Formula  System  Method  Remark  one third of the trace of the 73Ge hyperfine tensor A, atom with the most spin, charge state 0 [MHz]
Ge dangling bond back-bonded to three Ge atoms near the nitrided GeO$_2$/Ge(001) interface  0.9 angstroms inside the germanium from interface 2  HSE06  one site in one model; this method missed its lab check  -195.9